Formula, Space group, Functional, V/N [A^3/atom]
HfSnTe4, "I-4, no. 82", PET-OMAD-S (machine-learned potential), 35.8
TiCu2, "P6/mmm, no. 191", PET-OMAD-S (machine-learned potential), 12.7